{"formula": "O4 Ta1 Ti1", "sg": "P4/mmm", "xc": "PBEsol", "lattice constant a [Å]": 3.452, "lattice constant c [Å]": 4.889, "density [g/cm³]": 8.346, "mean distance to the nearest neighbour [Å]": 2.108, "mean distance from Ti to its 8 nearest neighbours [Å]": 2.125}